Simulation summary

hybrid DFT (HSE06) gives Ag7AuCuSn2 [Cm, No. 8] a computed band gap of 0.0 eV.